OH-terminated anatase TiO2(001) (4.7 terminal OH nm⁻²), Ti atom (in C6H15O3Ti; bonded to 3 O, and to 2 O of the surface) of the adsorbed product of the step O-H* + Ti(OEt)4 → O-Ti(OEt)3* + EtOH, adsorbed at an areal density of 0.78/nm² by PBEsol ΔSCF on r²SCAN+rVV10 geometries (remark: not checked against measurements; the real surface's full reconstruction is left out; the product may have lower forms; less sure for a transition metal in a compound) => core-level Ti 2p3/2 binding-energy shift (relative to Ti bonded to 4 O in gaseous Ti(OEt)4) 0.41 eV